First-principles data

* Li₂BeSiO₄ in I4̄2m: r²SCAN E_f -2.75 eV/atom
* perovskite BaSnO₃: r²SCAN E_f -2.46 eV/atom
* Na₂BeSi₅O₁₂ in C222₁: r²SCAN E_f -2.87 eV/atom
* Na₂CuTaSe₄ in I222: HSE E_f -0.93 eV/atom
* OsPtBe₂ in Fm3̄m: GGA-PBE E_f -0.34 eV/atom
* Cs₅Cd₂Tl₁₀ in C2/m: r²SCAN+rVV10 E_f -0.18 eV/atom
* BiF5 in C2/c: r²SCAN+D4 E_f -1.96 eV/atom
* La₂CrVO₆ in P2₁/c: r²SCAN+rVV10 E_f -3.30 eV/atom
* Ho3Pt2Si3 in Cmcm: GGA-PBE E_f -1.11 eV/atom
* LiLa2SbN4 in I-4: r²SCAN+rVV10 E_f -0.76 eV/atom
* Fe₄O₄(P₂O₇) in C2: GGA-PBE E_f -1.62 eV/atom
* Lu₂Pd₂Tl in P4/mbm: r²SCAN E_f -0.81 eV/atom